Computed values

Task: estimate the harmonic transition-state theory on RPBE//rev-vdW-DF2 result for SiHCl3* → SiCl3* + H* on Si-terminated IrSi(011) (b < a < c) with 7.6 Si nm⁻² preadsorbed (surface cell area 1.57 nm²) (remark: may be too fast, as any rise to the separated fragments isn't counted; the reactant is unbound in this method, so this means little).
Answer: log10(k1/s⁻¹), forward step, T = 200 °C 8.1, log10(k1/s⁻¹), forward step, T = 300 °C 8.8 and log10(k1/s⁻¹), forward step, T = 400 °C 9.2

Task: estimate the HSE result for Ir_Zr in monoclinic ZrO2 (charge -2, spin 1/2, about C1 symmetry, nucleus: Zr with 7 O at 2.05 to 2.34 Å, 3.63 Å from the atom with the most spin) (remark: this charge is never the stable one).
Answer: site spin magnetisation (Voronoi-cell integration) 0.007 electrons, spin-up minus spin-down s occupation in the atom's PAW sphere 0.002 electrons, local p-channel spin population (PAW-sphere projection) 0.001 electrons and d contribution to the site's PAW-sphere spin magnetisation 0.006 electrons